Calculations on IrMo2Si3 (P4/mmm) (+3% biaxial strain in the (110) plane) with HSE03 (remark: without LO-TO splitting) yield a highest Γ-point phonon frequency of 364 cm-1.

With LDA, we obtain for Cd2Zn2S3Se (R3m) (remark: without LO-TO splitting) a highest Γ-point phonon frequency of 339 cm-1.

Calculations on magnesium indium selenide (I-42m) (+1.6% biaxial strain in the (110) plane, other dimensions held) with HISS (remark: without LO-TO splitting) yield a highest Γ-point phonon frequency of 275 cm-1.

Calculations on In4ZnN4S (R3m) (+2% biaxial strain in the (0001) plane) with GGA-PBEsol (remark: without LO-TO splitting) yield a highest Γ-point phonon frequency of 570 cm-1.

With PET-MAD-S 1.6 (machine-learned potential), we obtain for SnGe5S2Te4 (Cm) (-2% uniaxial strain along [100]) (remark: doubtful: the cells may differ in a second way, such as a distortion that only some of them made, so their differences needn't come from the stated change; without LO-TO splitting) a highest Γ-point phonon frequency of 253 cm-1.

Calculations on L12 Cu3Ag (Pm-3m) with GGA-PBEsol (remark: without LO-TO splitting) yield a highest Γ-point phonon frequency of 232 cm-1.

With GGA-PBEsol, we obtain for Cd5SeTe4 (R3m) (-3% biaxial strain in the (0001) plane, other dimensions held) (remark: without LO-TO splitting) a highest Γ-point phonon frequency of 198 cm-1.

Calculations on Cd3Te2Cl2 (I213) (on the lattice of Hg3Te2Cl2) with GGA-PBEsol (remark: without LO-TO splitting) yield a highest Γ-point phonon frequency of 193 cm-1.

With vdW-DF2, we obtain for Pt3SrSi2 (P6/mmm) (remark: without LO-TO splitting) a highest Γ-point phonon frequency of 293 cm-1.

Calculations on Ba2MgB2O6 (R-3m) with r²SCAN (remark: without LO-TO splitting) yield a highest Γ-point phonon frequency of 1229 cm-1.

With r²SCAN, we obtain for Cu2MgTe2 (R-3m) (remark: without LO-TO splitting) a highest Γ-point phonon frequency of 278 cm-1.

With SevenNet-l3i5 (machine-learned potential), we obtain for CrAu3 (Pm-3m) (remark: without LO-TO splitting) a highest Γ-point phonon frequency of 114 cm-1.

With r²SCAN, we obtain for PbSn2ZnTe4 (C2/m) (remark: without LO-TO splitting) a highest Γ-point phonon frequency of 122 cm-1.

With r2SCAN+D3(BJ)-ATM, we obtain for barium aluminum tantalate (Fm-3m) (at 2 GPa) (remark: without LO-TO splitting) a highest Γ-point phonon frequency of 800 cm-1.

With r²SCAN, we obtain for CaAg2Ge2 (I4/mmm) (-1% uniaxial strain along [110]) (remark: without LO-TO splitting) a highest Γ-point phonon frequency of 258 cm-1.

Calculations on ZrHf2S4Se2 (P3m1) with SevenNet-l3i5+D3(BJ) (machine-learned potential) (remark: without LO-TO splitting) yield a highest Γ-point phonon frequency of 357 cm-1.

With vdW-DF-cx, we obtain for NbPtSe4 (P2/m) (remark: without LO-TO splitting) a highest Γ-point phonon frequency of 241 cm-1.

With GGA-PBEsol, we obtain for Ga3InAsSb3 (R3m) (-4.5% biaxial strain in the (0001) plane, other dimensions held) (remark: without LO-TO splitting) a highest Γ-point phonon frequency of 266 cm-1.

Calculations on MgCs2H4 (I4/mmm) (+1.6% uniaxial strain along [100]) with HSE (remark: without LO-TO splitting) yield a highest Γ-point phonon frequency of 1040 cm-1.

With HSE, we obtain for W6SiAs (Pm-3) (remark: without LO-TO splitting) a highest Γ-point phonon frequency of 309 cm-1.

Calculations on FePdNi (I4mm) with EAM (force field) (remark: without LO-TO splitting) yield a highest Γ-point phonon frequency of 251 cm-1.

With GGA-PBEsol, we obtain for In2Cd2Zn3S8 (F222) (-3.6% biaxial strain in the (001) plane, other dimensions held) (remark: without LO-TO splitting) a highest Γ-point phonon frequency of 351 cm-1.

With HSE, we obtain for SnGe (P3m1) (at 4.5 GPa) (remark: without LO-TO splitting) a highest Γ-point phonon frequency of 264 cm-1.

With MACE-MPA-0 (machine-learned potential), we obtain for Co3Fe2Mn (P4/mmm) (+2.4% biaxial strain in the (110) plane) (remark: without LO-TO splitting) a highest Γ-point phonon frequency of 249 cm-1.

Calculations on HfTl2Cl2Br4 (C2/m) with r²SCAN (remark: without LO-TO splitting) yield a highest Γ-point phonon frequency of 298 cm-1.

Calculations on ThCa2S4 (Cmmm) with r2SCAN+D3(BJ)-ATM (remark: without LO-TO splitting) yield a highest Γ-point phonon frequency of 288 cm-1.

Calculations on In4Al3Sb3As4 (R3m) with GGA-PBEsol (remark: without LO-TO splitting) yield a highest Γ-point phonon frequency of 346 cm-1.

Calculations on PbAlRe (I4mm) with GGA-PBEsol (remark: without LO-TO splitting) yield a highest Γ-point phonon frequency of 319 cm-1.

With PBEsol+D3(BJ)-ATM+SOC, we obtain for InAlBi2 (P-4m2) (on the lattice of InAlSb2) (remark: without LO-TO splitting) a highest Γ-point phonon frequency of 318 cm-1.

Calculations on RhTi3 (Cmcm) with PET-OMAD-S (machine-learned potential) (remark: without LO-TO splitting) yield a highest Γ-point phonon frequency of 289 cm-1.

With EAM (force field), we obtain for ZrPt5 (Cmmm) (remark: without LO-TO splitting) a highest Γ-point phonon frequency of 185 cm-1.

Calculations on CrV2Nb3 (Cmmm) (+2.4% biaxial strain in the (001) plane) with HSE (remark: without LO-TO splitting) yield a highest Γ-point phonon frequency of 275 cm-1.